formula  space group  case  functional  remark  result
SrScTbS<sub>4</sub>  No. 62  random mixed crystal  r2SCAN meta-GGA  -  ΔE<sub>f</sub> -2.4 eV per atom
Sc<sub>x</sub>Zr<sub>1−x</sub>Ni<sub>2</sub>Sn (x = 0.5)  No. 225  random mixed crystal  r2SCAN meta-GGA  -  E<sub>mix</sub> 0.7 meV atom⁻¹; regular-solution interaction parameter 0.010 eV per shared site; ρ<sub>calc</sub> 8.31 g cm⁻³; V/V<sub>Vegard</sub> − 1 0.3 %
Heusler Ni<sub>2</sub>NbGa (100) surface  -  top layer 2 Ni, then NbGa and, on the other side, top layer NbGa, then 2 Ni  r2SCAN meta-GGA  -  surface energy averaged over both terminations 2.43 J m-2; average of the principal surface stresses (mean of both faces, tension positive) 3.3 N/m
X2-Lu2SiO5  C2/c  P on Si's site  r2SCAN with HSE06 band edges  further charges may be stable  (+1/-1) charge transition level above the VBM 5.25 eV; (+1/-1) charge transition level below the CBM 1.00 eV
YCu4Au  F-43m  (100) surface, ending in half a plane of Cu over Au and, on the other side, ending in half a plane of Cu over Y  r2SCAN meta-GGA  -  surface energy averaged over both terminations 1.56 J m-2; average of the principal surface stresses (mean of both faces, tension positive) 1.2 N/m
stillwellite-type LaGeBO<sub>5</sub> (10-10) surface  No. 144  top layer O, then O, LaGe and O  r2SCAN meta-GGA  -  surface energy averaged over both terminations 0.97 J m-2; height of occupied surface states above the valence-band maximum (VBM) 0.59 eV; average of the principal surface stresses (mean of both faces, tension positive) 2.0 N/m
W0.25Cr0.75B  I41/amd  random alloy  r2SCAN meta-GGA  -  average W–B bond length 2.28 Å; average Cr–B bond length 2.22 Å
AgInTeSe  Cc  (110) surface, ending in Se over In, Se and In, from the bulk band edges  r2SCAN+rVV10  -  IP 5.6 eV
Th2S3-type Ti2O3  Pnma  (101) surface, ending in O over O and TiO, from the bulk band edges  r2SCAN+U  -  conduction band minimum below the vacuum level 3.8 eV
rhombohedral LiTaO<sub>3</sub>  -  carbon interstitial migration, charge state -2  r2SCAN meta-GGA  The lowest form's or the saddle's largest moves, in the smaller cell and then in HSE06, add up to over 0.8 Å, so HSE06's value is less sure  3D migration barrier 1.04 eV
monoclinic HfO<sub>2</sub>  -  vacancy-mediated indium diffusion on the hafnium sublattice, charge state -5  r2SCAN meta-GGA  The guest and the vacancy have formal charges of one sign, so they may repel, and be kept together only by the definition; this method missed its lab check  migration energy E<sub>m</sub> parallel to [0 0 1] 2.92 eV
Ti1.167V3.833Se4  I4/m  random alloy  r2SCAN meta-GGA  -  average NN distance d(Ti–Ti) 2.87 Å; average Ti–V bond length 2.79 Å; average Ti–Se bond length 2.64 Å; average NN distance d(V–V) 2.78 Å; average V–Se bond length 2.62 Å
Sr<sub>3</sub>ScRhO<sub>6</sub>  No. 167  neutral vacant strontium site, Sr-rich growth conditions  r2SCAN meta-GGA  -  E<sub>form</sub> 6.7 eV
CrP<sub>4</sub> (001) surface  No. 15  top layer 2 P, then Cr  r2SCAN meta-GGA  -  mean in-plane tensile surface stress 0.3 N/m
LaPO<sub>4</sub> (011) surface  No. 14  top layer O, then O and La  r2SCAN meta-GGA  -  height of occupied surface states above the valence-band maximum (VBM) 0.22 eV; mean in-plane tensile surface stress 1.6 N/m
CaAgScS<sub>3</sub>  No. 11  antisite calcium on the scandium sublattice, under the most favorable growth conditions for the defect  r2SCAN with HSE06 band edges  -  charge-state 0 formation energy (E<sub>F</sub> at the VB maximum) 0.79 eV; charge-state -1 formation energy (E<sub>F</sub> at the VB maximum) 0.81 eV